At the r2SCAN+rVV10 level, K3CuS2 (R-3c, rhombohedral) shows an energy above hull of 0.0 meV/atom, a cohesive energy of 3.26 eV/atom and a density of 2.28 g/cm³.

According to r2SCAN+SOC, holes in Ca5SeS4 (C2/m) has a Seebeck coefficient at 600 K (doping 1e+18 per cm³) of 604 μV/K, a Seebeck coefficient at 600 K (doping 1e+19 per cm³) of 408 μV/K, a Seebeck coefficient at 600 K (doping 1e+20 per cm³) of 225 μV/K and a Seebeck coefficient at 600 K (doping 1e+21 per cm³) of 93 μV/K.

At the r2SCAN+rVV10 level, chalcopyrite In0.5Al0.5As (I-42d, tetragonal) shows a rms displacement at 298 K (In, c) of 0.104 Å, a rms displacement at 298 K (In, perpendicular to c) of 0.103 Å, a rms displacement at 298 K (Al, c) of 0.095 Å, a rms displacement at 298 K (Al, perpendicular to c) of 0.096 Å, a rms displacement at 298 K (As, c) of 0.092 Å and a rms displacement at 298 K (As, perpendicular to c) of 0.093 Å.

At the DFT-r2SCAN level, M'-YTaO4 (P2/c) shows a rms displacement along one axis (O, 0 K) of 5.4 pm, a rms displacement along one axis (O, 300 K) of 7.9 pm, a rms displacement along one axis (Y, 0 K) of 3.5 pm, a rms displacement along one axis (Y, 300 K) of 6.6 pm, a rms displacement along one axis (Ta, 0 K) of 2.7 pm and a rms displacement along one axis (Ta, 300 K) of 6.1 pm.